1. TaNiPt₂(111) (I4/mmm), spin-restricted: DFT-r2SCAN surface energy γ 2.57 J/m²
2. Sr₁₅GeO₁₆(134̄1) (R3m): DFT-r2SCAN surface energy γ 0.75 J/m²
3. Ca₂ZrO₄(021) (Pmc2₁): DFT-r2SCAN surface energy γ 1.30 J/m²
4. Ba₁₆SrV₇I₄₈(010) (P1̄): r²SCAN+U+rVV10 surface energy γ 0.37 J/m²
5. ScTiN(100) (F4̄3m): DFT-r2SCAN surface energy γ 1.51 J/m²
6. Co₂₃OsPt₈(011) (Amm2): DFT-r2SCAN surface energy γ 2.07 J/m²
7. Lu27In7ZrN35 (R3), (01-15) surface: DFT-r2SCAN surface energy γ 2.27 J/m²
8. LiCu₃TiS₄(311) (P4̄3m): DFT-r2SCAN surface energy γ 0.66 J/m²
9. Ti₃Co₄Be₇Si(011̄5) (R3̄m): DFT-r2SCAN surface energy γ 2.36 J/m²
10. Al₈Ge(411) (I4/mmm): DFT-r2SCAN surface energy γ 0.92 J/m²
11. PtP₄F₁₂(310) (I4̄3m): r²SCAN+rVV10 surface energy γ 0.12 J/m²
12. NdB₃C₃(111) (Pm3̄n), terminated at a different atomic plane: DFT-r2SCAN (remark: may be polar) surface energy γ 1.03 J/m²
13. Zr₂Ru₃OsSi₂(101̄1) (R3m): DFT-r2SCAN (remark: may be polar) surface energy γ 2.58 J/m²
14. SnTe5 (P2/m), (10-2) surface: r²SCAN+rVV10 (remark: perhaps lowered by a distortion) surface energy γ 0.29 J/m²
15. ZrNbNi₆(101) (Cmmm), spin-restricted: DFT-PBEsol surface energy γ 2.30 J/m²
16. Ba₉Pd₆O₂(022̄1) (R3): DFT-r2SCAN surface energy γ 0.51 J/m²
17. LaDy₅Al₆O₁₈(011) (Pmc2₁): DFT-r2SCAN (remark: may be polar) surface energy γ 1.93 J/m²
18. CdZn₂S₃(310) (Cmc2₁): DFT-r2SCAN surface energy γ 0.47 J/m²
19. Li6InSn8Br24 (C2), (111) surface: DFT-r2SCAN (remark: perhaps lowered by a distortion) surface energy γ 0.10 J/m²
20. PtSbAs(101) (Pnma): DFT (LDA) surface energy γ 0.90 J/m²
21. Ca2PtSi3 (P6/mmm), (10-11) surface: DFT-r2SCAN surface energy γ 1.22 J/m²
22. NaCaBiMoO₆(100) (P2₁): DFT-r2SCAN surface energy γ 0.33 J/m²
23. Ni₃Ga₃Bi(0001) (P3̄m1), spin-restricted: DFT-r2SCAN surface energy γ 0.11 J/m²
24. Li₃SiS(101̄4) (R3̄m): DFT-r2SCAN surface energy γ 0.46 J/m²
25. zinc-blende MnN (F-43m), (111) surface: DFT-r2SCAN surface energy γ 1.24 J/m²
26. WMo₂Ni₃Pd₃(001) (Ama2), spin-restricted: DFT-r2SCAN surface energy γ 2.56 J/m²
27. Zn₂Sc₃In₅Sn₂O₁₈(112̄0) (P3): DFT-r2SCAN surface energy γ 1.57 J/m²
28. GeW₁₈S₃₅(112̄0) (P3m1): r²SCAN+rVV10 surface energy γ 2.08 J/m²
29. tetragonal scheelite bismuth vanadate(114): DFT-r2SCAN (remark: perhaps lowered by a distortion) surface energy γ 0.49 J/m²
30. Mg₃FeGeO₆(131) (C2): DFT-r2SCAN surface energy γ 0.78 J/m²
31. calcium thioaluminate(010) (Fddd): DFT-r2SCAN (remark: may be polar) surface energy γ 1.36 J/m²
32. vacancy-ordered double perovskite cesium platinum iodide(511): DFT-r2SCAN surface energy γ 0.15 J/m²